Computed values

Task: estimate the r2SCAN+rVV10 result for InSb2Se3 (P-3m1).
Answer: density 5.98 g/cm³, energy above competing phases 25 meV/atom, cohesive energy 3.09 eV/atom and states at Fermi level 0.01 per eV per atom